compound  space group  system  theory  remark  ΔE_f [eV]
IrRh₃Ge₄  Pm  Ge_Ir[0] defect, 32-atom cell, from the pure elements  PET-OMat-S (machine-learned potential)  -  1.21
Ga₉ZrSc₂  P4/mmm  Bᵢ[0] defect, 48-atom cell, from the pure elements  r²SCAN  -  1.96
Ca2RhPt3Sn4  P-4m2  neutral Sn vacancy (site 1 of 3), 30-atom cell, from the pure elements  PBEsol  -  1.79
Ti₂CN  P1̄  V_C[0] defect (site 1 of 2), 24-atom cell, from the pure elements  PBEsol  -  0.96
Ca6MoO8  Fm-3m  neutral H interstitial, 30-atom cell, from the pure elements  LDA  doubtful: it includes the strain energy of another functional's geometry  1.14
Mg14InSn  P4/mmm  neutral Mg vacancy (site 1 of 5), 32-atom cell, from the pure elements  HSE06  doubtful: it includes the strain energy of another functional's geometry  0.69
TlGeSbBr₆  P312  V_Br[0] defect, 27-atom cell, from the pure elements  HSE06  doubtful: it includes the strain energy of another functional's geometry  1.82
GaRhLa  P6₃/mmc  V_La[0] defect, 24-atom cell, from the pure elements  SevenNet-l3i5 (machine-learned potential)  -  3.25
NaSrLaF6  P3  neutral F vacancy (next to 8 F, 2 La, 1 Na and 1 Sr), 27-atom cell, from the pure elements  PBEsol+D3(BJ)  doubtful: it includes the strain energy of another functional's geometry  6.88
ordered GaSe₀.₃₇₅S₀.₆₂₅  P1  V_S[0] defect (site 2 of 5), 32-atom cell, from the pure elements  PET-OMat-S (machine-learned potential)  doubtful: it includes the strain energy of another functional's geometry  2.73
Sc2CoGa  P4/mmm  neutral Ga vacancy, 32-atom cell, from the pure elements  PBEsol  -  1.73
TaHf₃Se₈  P3̄m1  Oᵢ[0] defect, 36-atom cell, from the pure elements  r2SCAN+D3(BJ)  doubtful  -1.51
Zn₄Ag₈Sc  C2/m  Zn_Ag[0] defect (14-fold site), 26-atom cell, from the pure elements  PBEsol  -  0.00
SnCdKCs  Amm2  K_Cs[0] defect, 32-atom cell, from the pure elements  PBEsol  -  0.01
InAgMg₁₄  P4/mmm  V_Mg[0] defect (site 2 of 5), 32-atom cell, from the pure elements  HSE06  doubtful: it includes the strain energy of another functional's geometry  0.90
YMg₃  Pm3̄m  Y_Mg[0] defect, 32-atom cell, Y-rich  PET-OMat-S (machine-learned potential)  -  0.23